## InGeSbO6 [P312]
r2SCAN results
formation energy: -1.74 eV/atom

## orthorhombic ordered HfNI0.5Cl0.5 [Pmmn, #59]
r2SCAN+D4 results
formation energy: -1.92 eV/atom

## BaSr3Al8 [Pmm2]
r2SCAN results
formation energy: -0.29 eV/atom

## cubic AcTe [Pm-3m, #221]
LDA results
formation energy: -1.47 eV/atom

## K4ZnP2 [R-3m]
r2SCAN+rVV10 results
formation energy: -0.52 eV/atom

## tetragonal RbAu4Sn5 [I-4, #82]
r2SCAN results
formation energy: -0.13 eV/atom

## cubic Sr3SnSe4 [I-43m, #217]
r2SCAN+rVV10 results
formation energy: -1.87 eV/atom

## B-type Gd2O3
r2SCAN results
formation energy: -3.70 eV/atom
experiment: formation enthalpy -1815 kJ/mol (B-type)

## Bi3O2Cl5 [P-1]
HSE06+D3 results
formation energy: -1.23 eV/atom

## LiInO2 [I41/amd]
r2SCAN results
formation energy: -1.95 eV/atom

## monoclinic Cd(BF4)I [C2, #5]
vdW-DF-cx results
formation energy: -2.20 eV/atom

## tetragonal NbO2Br [P4mm, #99]
r2SCAN+D4 results
formation energy: -2.34 eV/atom